Within r2SCAN+D3(BJ)-ATM, RbHgF2Br (space group P21/m, #11) is found to have a theoretical direct band gap of 2.845 eV. Sc2Te3 (scandium(III) telluride) (space group R-3c, #167) was studied in DFT-LDA (remark: doubtful: it includes the strain energy of another functional's geometry), where its formation energy per atom equals -1.18 eV per atom. A (100) thin film of Pd2Au6Al (about 14 Å thick (on the ordered crystal's own axes), with Ag for the outermost Au) was studied in HISS+SOC, where its theoretical energy gap equals 0.00 eV. TaSiP (space group P4/nmm, #129) was studied in mBEEF, where its theoretical energy gap equals 0.00 eV. Within DFT (PBEsol), the (100) surface of YCu4As2 (space group P42/mnm) (7.3 Å film) is found to have a WF of 4.66 eV. The (10-10) surface of LaIrSn (space group P-62m) (12.9 Å film) was studied in DFT (PBEsol), where its WF equals 2.88 eV. A (010) thin film of PtCoGe (about 9 Å thick (on the ordered crystal's own axes), with Ni for the outermost Co) was studied in HISS, where its net magnetic moment μ equals 0.35 μB per atom. Within hybrid DFT (HSE06), Nb substituting for V (site 2 of 2) in V4MoRh5 (space group P4/mmm) (12.5% Nb) is found to have a density of states within about 0.4 eV of the Fermi energy of 0.741 states/eV per atom. A (010) film of PtNi2 (about 11 Å thick) was studied in DFT-LDA, where its net magnetic moment μ equals 0.58 μB per atom. As substituting for Se in a sheet of TiSe2 (1 in 24) was studied in hybrid DFT (HSE06) (remark: doubtful), where its theoretical E_LUMO − E_HOMO equals 0.000 eV. Within optB88-vdW, Sn replacing Ge in Ni5GeSi (space group P4/mmm, #123) (1 in 4) (remark: doubtful: it includes the strain energy of another functional's geometry) is found to have a substitution energy of 0.69 eV. Within MACE-MPA-0 (machine-learned potential), Ru2Ni3Cu2 (space group R3m) is found to have a formation energy per atom of 0.12 eV per atom. Within DFT (r2SCAN), Nb2GaC (space group R-3m) is found to have a density of states within about 0.2 eV of the Fermi energy of 0.433 states/eV per atom and a Fermi-surface average of vF of 5.039 10⁵ m/s. Within DFT (PBEsol), As replacing Si (site 4 of 5) in Si4C (space group C2, #5) (1 in 32) is found to have a substitution energy of 1.39 eV. Within hybrid DFT (HSE06), the (10-11) facet of Au3In3Sb (space group R-3, #148) (13.2 Å film) is found to have a density of states within about 0.2 eV of the Fermi energy of 0.300 states/eV per atom. Within hybrid DFT (HSE06), a neutral Te-on-Ti antisite defect in Ti4SnTe8 (space group I-4m2, #119) (26-atom cell, from the pure elements) (remark: doubtful: it includes the strain energy of another functional's geometry) is found to have a ΔEf of 3.22 eV. Within DFT (r2SCAN), the (11-20) facet of Ti3VAl2N2 (space group P3m1, #156) (5.9 Å film) is found to have a density of states within about 0.2 eV of the Fermi energy of 0.631 states/eV per atom. The (10-10) facet of BaTiBi3 (space group P63/mmc, #194) (19.5 Å film) was studied in DFT (PBEsol), where its WF equals 3.70 eV. Within vdW-DF3-opt2, the (1 1 0) facet of MgPtAs (space group F-43m, #216) (6.4 Å film) is found to have a theoretical energy gap of 0.00 eV. Within DFT (PBEsol), CrFeSi (space group F-43m, #216) is found to have a mean atomic volume of 12.4 Å³ per atom. Within DFT (r2SCAN), the (010) surface of BaCaSi (space group Pnma) (5.0 Å film) is found to have a WF of 1.97 eV. The (0 1 0) facet of CaPb2Te3 (space group Immm, #71) (9.6 Å film) was studied in HSE12, where its E_vac − E_VBM equals 4.93 eV. Within DFT (r2SCAN), Al replacing Ni (site 3 of 3) in Co3Ni5 (space group Cmmm, #65) (1 in 20) is found to have a density of states within about 0.4 eV of the Fermi energy of 0.938 states/eV per atom, a DOS spin polarization near EF of -70.05 %, a M_tot per cell of 34.48 μ_B and a max. atomic spin moment ms of 1.945 μ_B. Within rVV10, Al substituting for Se in AgSe2NbO7 (space group Cmcm) (1 in 8) is found to have a substitution energy of -3.88 eV.